Simulation summary

Q: What does optB88-vdW give for tetragonal Cu2 La2 S5 (space group P4<sub>2</sub>/m)?
A: The density of states within about 0.4 eV of the Fermi level is 0.316 states/eV per atom.

Task: estimate the r2SCAN meta-GGA result for NiIn5 (space group Pmma).
Answer: density of states within about 0.4 eV of the Fermi level 0.389 states/eV per atom

Q: What does HSE06 hybrid DFT give for Ba4AgAu2Bi (space group R3m) (R3m order with 75% unlike pairs)?
A: The density of states within about 0.4 eV of the Fermi level is 0.517 states/eV per atom.

Task: estimate the mBEEF result for Au4SnGeSb2 (space group Imma) (Imma order with 62% unlike pairs).
Answer: density of states within about 0.4 eV of the Fermi level 0.415 states/eV per atom

Task: estimate the optB88-vdW result for Hf3MoS5Te3 (space group P3m1).
Answer: density of states within about 0.4 eV of the Fermi level 0.445 states/eV per atom

Q: What does DFT-LDA give for InGa5P2Bi4 (space group P3m1)?
A: The density of states within about 0.4 eV of the Fermi level is 0.191 states/eV per atom.

Task: estimate the BEEF-vdW result for trigonal Cr2 N5 Ti1 W2 (space group P3m1) (P3m1-ordered, unlike-pair fraction 10%).
Answer: density of states within about 0.4 eV of the Fermi level 0.610 states/eV per atom, spin polarisation near the Fermi level 31.33 % and largest spin moment on one atom 1.252 μB

Q: What does optB88-vdW give for monoclinic ordered ZrSe<sub>0.5</sub>S<sub>0.5</sub> (space group C2/c)?
A: The density of states within about 0.4 eV of the Fermi level is 0.609 states/eV per atom.

Task: estimate the r2SCAN meta-GGA result for orthorhombic Al2 Cu12 Li1 Mg1 (space group Imm2) (-0.8% (010) biaxial strain).
Answer: density of states within about 0.4 eV of the Fermi level 0.250 states/eV per atom, energy relative to the unstrained cell 1.490 meV/atom and mean in-plane stress, positive in tension -2.402 GPa

Task: estimate the HSE06 hybrid DFT result for PuO (space group R-3m) (+2.4% uniaxial strain along [1-100], other dimensions held) (remark: doubtful: the cells may be in different spin or electronic states, so their differences needn't come from the stated change).
Answer: density of states within about 0.4 eV of the Fermi level 0.263 states/eV per atom and largest spin moment on one atom 4.511 μB

Q: What does r2SCAN meta-GGA give for hexagonal Al1 In3 Mn6 Sn2 Zr1 (space group P-6m2) (spin-polarized, FM)?
A: The density of states within about 0.4 eV of the Fermi level is 0.706 states/eV per atom, the spin polarisation near the Fermi level is -41.08 % and the largest spin moment on one atom is 2.823 μB.

Q: What does HSEsol give for PtNi7B4 (space group Cmm2)?
A: The density of states within about 0.4 eV of the Fermi level is 0.366 states/eV per atom.